Simulation summary

Compound  Symmetry  Case  Method  Remark  DOS near E_F (about ±0.4 eV) [states/eV per atom]
HfAl2  Fd-3m  -  rSCAN  -  0.333
Al₂Mo₃TiC₂  P3m1  substitutional P impurity at the C site (P_C) (next to 3 Mo and 3 Ti), 1 of 8 replaced  DFT (PBEsol)  -  0.480
ordered V₃Ge₀.₅Si₀.₅  Pm3̄  neutral Si antisite on the Ge site (Si_Ge), 32-atom simulation cell  PW91  doubtful  1.162
In3PSb2  P3m1  Sn substituting for In (next to 1 P and 3 Sb), 1 in 12  SCAN  -  0.120
A15 Nb3Al  Pm-3n  neutral Al vacancy, 32-atom cell  DFT (PBEsol)  -  1.284
AlInAsSb  R3m  -  r2SCAN meta-GGA  -  0.032
ZnCu₇  P2/m  neutral Cu vacancy (V_Cu) (site 3 of 5), 32-atom simulation cell  DFT (PBEsol)  -  0.309
SnHgPt  F4̄3m  substitutional Ga impurity at the Pt site (Ga_Pt), 1 of 8 replaced  DFT (PBE)  -  0.389